Relaxed structures from a DFT study of Al on Si's site next to Sc on Si's site in SiC (P63mc); 4H polytype, on the hexagonal site of Si and the quasi-cubic site of Si

They can include metastable forms, forms that only their symmetry keeps from distorting, and reference structures, such as a clean host or a free molecule. Many lattices were held, and may come from another functional. Learned potentials proposed many of the starting structures, and made any amorphous part.

A supercell with the defect (1 Al, 80 C, 1 Sc and 78 Si atoms, charge -1, net moment 1 μB), relaxed in HSE06:
160
Lattice="-6.1558 10.6622 0 7.6948 -2.6655 -10.0772 -12.3116 -5.3311 0" pbc="T T T"
Si 4.617 -2.641 -10.075
Si 4.614 2.646 -10.075
Si -1.453 2.649 -10.043
Si -3.05 5.412 -10.043
C -6.156 -5.328 -8.186
C -3.078 -5.331 -8.188
C -7.694 -2.67 -8.184
C -4.616 -2.664 -8.187
C -1.537 -2.663 -8.186
C 1.537 -2.665 -8.189
C 4.615 -2.659 -8.185
C -9.234 0 -8.193
C -6.158 0 -8.199
C -3.073 0.002 -8.194
C 0.001 0.001 -8.187
C 3.076 -0.001 -8.187
C -10.777 2.667 -8.185
C -7.697 2.664 -8.199
C -1.52 2.66 -8.164
C 1.546 2.664 -8.185
C -6.153 5.335 -8.195
C -3.074 5.349 -8.166
C 0.002 5.332 -8.19
C -4.605 2.673 -8.074
Si -4.619 -6.216 -7.551
Si -3.077 -3.553 -7.557
Si -0.003 -3.558 -7.558
Si -7.691 -0.886 -7.564
Si -4.617 -0.878 -7.569
Si -1.543 -0.887 -7.558
Si 1.534 -0.891 -7.559
Si 4.617 -0.884 -7.554
Si -9.23 1.779 -7.564
Si -6.143 1.785 -7.561
Si 3.081 1.776 -7.554
Si -7.688 4.437 -7.57
Si -1.536 4.445 -7.552
Si 1.542 4.443 -7.559
Si -0.002 7.11 -7.557
Si -6.153 -3.554 -7.55
Si -3.084 1.781 -7.544
Si 0.01 1.772 -7.543
Si -4.618 4.436 -7.545
Si -3.082 7.118 -7.546
C -7.702 -6.221 -5.665
C -9.234 -3.555 -5.662
C -6.154 -3.557 -5.654
C -3.079 -3.554 -5.665
C -10.773 -0.889 -5.662
C -7.696 -0.887 -5.671
C -4.617 -0.872 -5.683
C -1.542 -0.889 -5.662
C 1.529 -0.892 -5.668
C -12.315 1.777 -5.664
C -9.233 1.776 -5.671
C -6.165 1.772 -5.658
C 0.006 1.775 -5.652
C -10.776 4.446 -5.655
C -7.682 4.435 -5.683
C -1.538 4.444 -5.658
C -6.16 7.107 -5.662
C -3.085 7.11 -5.66
C -3.062 1.774 -5.646
C -4.614 4.457 -5.648
Si -4.616 2.666 -5.053
Si -6.167 -5.336 -5.006
Si -10.768 -2.665 -5.033
Si -7.692 -2.66 -5.044
Si -1.543 -2.666 -5.038
Si -4.615 -2.642 -5.044
Si -12.31 0.003 -5.036
Si -9.23 0.002 -5.043
Si -6.157 0.005 -5.041
Si -3.077 0.005 -5.037
Si -0.005 -0.002 -5.036
Si 3.067 -0.004 -5.045
Si -10.767 2.666 -5.045
Si -7.691 2.663 -5.041
Si -1.534 2.666 -5.031
Si -9.213 5.322 -5.044
Si -6.152 5.33 -5.037
Si -3.079 5.334 -5.034
Si -4.624 7.996 -5.038
Si -1.547 7.994 -5.043
C -9.272 -5.34 -3.169
C -7.696 -2.654 -3.166
C -4.614 -2.562 -3.192
C -9.233 0 -3.155
C -13.875 2.637 -3.167
C -10.762 2.659 -3.167
C -4.616 2.663 -3.154
C -9.142 5.282 -3.192
C -10.772 -2.666 -3.144
C -12.308 0.001 -3.147
C -6.164 0.009 -3.15
C -3.071 0.018 -3.148
C -0.013 -0.002 -3.149
C -7.688 2.654 -3.15
C -1.532 2.673 -3.143
C -12.396 5.282 -3.117
C -6.136 5.329 -3.149
C -3.074 5.322 -3.147
C -7.698 7.995 -3.147
C -4.624 7.992 -3.149
Al -10.741 6.238 -2.606
Si -10.788 -4.446 -2.518
Si -7.751 -4.431 -2.538
Si -12.307 -1.772 -2.515
Si -9.23 -1.773 -2.519
Si -6.147 -1.768 -2.535
Si -3.083 -1.759 -2.533
Si -13.855 0.877 -2.516
Si -10.766 0.89 -2.52
Si -7.693 0.889 -2.524
Si -4.619 0.89 -2.525
Si -1.541 0.897 -2.52
Si -12.328 3.498 -2.538
Si -3.079 3.549 -2.521
Si -15.395 3.551 -2.528
Si -9.22 3.557 -2.536
Si -6.152 3.551 -2.526
Si -7.682 6.206 -2.534
Si -4.608 6.214 -2.521
Si -6.162 8.883 -2.52
C -12.316 3.337 -0.702
C -14.038 6.32 -0.701
C -10.816 -4.445 -0.623
C -12.313 -1.776 -0.621
C -9.247 -1.751 -0.623
C -6.156 -1.779 -0.626
C -13.87 0.851 -0.622
C -10.755 0.863 -0.623
C -7.695 0.888 -0.624
C -4.623 0.888 -0.624
C -1.545 0.899 -0.622
C -3.086 3.54 -0.622
C -15.39 3.552 -0.633
C -9.232 3.554 -0.626
C -6.154 3.552 -0.624
C -7.644 6.224 -0.628
C -4.603 6.216 -0.623
C -10.453 6.403 -0.645
C -9.205 8.925 -0.627
C -6.153 8.888 -0.623
Sc -12.254 5.361 -0.166
Si -13.851 -2.661 0.001
Si -10.777 -2.667 -0.004
Si -7.724 -2.655 -0.013
Si -12.311 -0.003 -0.002
Si -9.234 -0.001 0.001
Si -6.163 -0.001 -0.004
Si -0.019 0.002 0.001
Si -13.856 2.63 -0.016
Si -10.775 2.634 -0.013
Si -7.695 2.662 -0.003
Si -4.622 2.658 -0.002
Si -15.422 5.34 -0.016
Si -6.129 5.324 0.001
Si -7.686 8.001 -0.004
Si -4.613 7.996 -0.006
